First-principles data

With DFT-PBE, we obtain for SnGeSi14 in #8 (remark: doubtful: it includes the strain energy of another functional's geometry) a ΔE_mix vs. Pm GeSi7 and Pm SnSi7 of 3.442 meV per atom.